Simulation summary

We ran DFT-HSE06 on B3N2As (P3m1) (under 4 GPa pressure) and found that its calculated bandgap is 0.00 eV.
We ran r2SCANh on Sc2S2Te (P-3m1) and found that its calculated bandgap is 1.62 eV.
When MgCdSi2As4 (I-4) is calculated with PBE0-1/3, the calculated bandgap is 2.95 eV.
We ran DFT-HSE06 on W2PtRu (Amm2) and found that its calculated bandgap is 0.00 eV.
When Ga5Al2PAs6 (R3m) is calculated with DFT-HSE06, the calculated bandgap is 1.80 eV.
We ran vdW-DF2 on CdPbTe2 (R3m) and found that its calculated bandgap is 0.57 eV.
When SrZn2F6 (P-31m) (uniaxially strained by +2% along [1-100], zero transverse strain) is calculated with DD-RSH-CAM, the calculated bandgap is 11.63 eV.
We ran DFT-HSE06 on B1 BaO and found that its calculated bandgap is 3.35 eV. In the lab, it shows a band gap of 3.98 eV (NaCl structure, 2 K, direct, at X).
We ran DFT-r2SCAN on Ca2CoNiIn4 (Amm2) and found that its calculated bandgap is 0.00 eV.
When NaAlSiSe4 (I-4) (at the lattice parameters of AgAlSiSe4) is calculated with DFT-PBEsol, the calculated bandgap is 2.34 eV.
When BeIn2SiN4 (I-42m) is calculated with LMBJ, the calculated bandgap is 2.30 eV.
When Ni2In-type MnPtGa is calculated with r2SCAN+rVV10, the calculated bandgap is 0.00 eV.